Computed values

crystal, case, theory, shortest Pb-Al distance from the solute [Å], Bader charge of the Pb solute [e], Voronoi volume of the Pb solute [Å³]
Pb solute at the Σ9(221)[1-10] STGB in fcc Al, "most stable site, one solute atom per 0.96 nm²", DFT (r2SCAN), 2.77, -0.68, 20.4